{"formula": "a free-standing (100) film of 10 cation layers cut from brookite (Pbca) TiO2", "case": "indexed on a 9.2 × 5.4 × 5.1 Å cell, bare", "xc": "r2SCAN+rVV10", "remark": "not checked against measurements; these methods wrongly put other TiO2 phases below rutile", "energy difference ΔE relative to the bulk tetragonal rutile (P42/mnm) phase [meV per cation]": 223.4, "bulk energy difference ΔE (parent crystal minus P42/mnm rutile) [meV per cation]": -15.8}